rhombohedral zirconium niobium carbide (ZrNbC2) (R-3m, No. 166) by LDA (VWN) => total density of states (TDOS) at EF 0.326 states/eV per atom, average Fermi velocity 6.797 10⁵ m/s
hexagonal manganese sulfide (MnS) (P63/mmc, No. 194) by MS2 (remark: not the ground state) => total density of states (TDOS) at EF 0.571 states/eV per atom, average Fermi velocity 3.362 10⁵ m/s, spin polarisation in the vicinity of the Fermi level 33.38 %, maximum site-projected spin moment 4.245 Bohr magnetons [measured: MnS (α, Fm-3m): ordered moment = 5 μB (for Mn, 4.2 K)]
orthorhombic cobalt palladium silicide (CoPd2Si6) (Immm, No. 71) by DFT-PBEsol => total density of states (TDOS) at EF 0.186 states/eV per atom
monoclinic intermetallic PtNi4Zn5 (C2/m, No. 12) by DFT-PBE => total density of states (TDOS) at EF 0.260 states/eV per atom